DFT results

r²SCAN run on amorphous W50Mo31Si19 (remark: a learned potential made the glass; this method failed its lab check) finished: total thermal conductivity (100 K) = 2.01 W/(m K), total thermal conductivity (150 K) = 2.86 W/(m K), total thermal conductivity (200 K) = 3.68 W/(m K), total thermal conductivity (250 K) = 4.48 W/(m K), total thermal conductivity (400 K) = 6.91 W/(m K), total thermal conductivity (500 K) = 8.55 W/(m K)
r²SCAN run on amorphous Mo59Ta29Ni12 (remark: a learned potential made the glass; some cells are partly ordered; this method failed its lab check) finished: total thermal conductivity (100 K) = 2.54 W/(m K), total thermal conductivity (150 K) = 3.65 W/(m K), total thermal conductivity (200 K) = 4.72 W/(m K), total thermal conductivity (250 K) = 5.76 W/(m K), total thermal conductivity (400 K) = 8.89 W/(m K), total thermal conductivity (500 K) = 11.0 W/(m K)
r²SCAN run on amorphous Ti62N26Zn12 (remark: a learned potential made the glass; some cells are partly ordered; this method failed its lab check) finished: total thermal conductivity (100 K) = 1.49 W/(m K), total thermal conductivity (150 K) = 2.12 W/(m K), total thermal conductivity (200 K) = 2.70 W/(m K), total thermal conductivity (250 K) = 3.24 W/(m K), total thermal conductivity (400 K) = 4.84 W/(m K), total thermal conductivity (500 K) = 5.91 W/(m K)
r²SCAN run on amorphous Ni50B25W17Ta8 (remark: a learned potential made the glass; this method failed its lab check) finished: total thermal conductivity (600 K) = 9.42 W/(m K)